DFT results

F diffusion along the (11-21)[1-100] symmetric tilt grain boundary in hcp Ru / r²SCAN (remark: this method missed its lab check) / Em of the F–vacancy complex on Ru sites, ∥ [1-100]: 1.93 eV / Em of the F–vacancy complex on Ru sites, ∥ [11-2-6]: 1.97 eV / F interstitial migration barrier along [1-100]: 0.82 eV / F interstitial migration barrier along [11-2-6]: 0.82 eV